am-Ga2O3, Ga atom (bonded to 4 O; 3.18 Å from the defect) at interstitial H (charge -1; as H on metal; nearest metals Ga at 1.6 Å, Ga at 2.2 Å, Ga at 2.5 Å, Ga at 2.6 Å and Ga at 3.2 Å)
functional: HSE06 on r²SCAN geometries
remark: such values missed their lab check; a learned potential made the glass; usually not the lowest form at this charge; includes a lasting rearrangement of the glass; the sign means little, as η is near 1
quadrupole coupling C_Q of ⁷¹Ga: -31.4 MHz

the reaction HfNF* → HfF* + N* on Hf/N-terminated HfN(100)
functional: harmonic transition-state theory on optB88-vdW//rev-vdW-DF2
remark: the same calculation in rev-vdW-DF2 missed its lab check on barriers; the saddle has no imaginary mode on a rigid slab; the program warned about an electronic state
log10 of the forward rate constant in s⁻¹ (200 °C): -20.1
log10 of the forward rate constant in s⁻¹ (300 °C): -14.3
log10 of the forward rate constant in s⁻¹ (400 °C): -10.2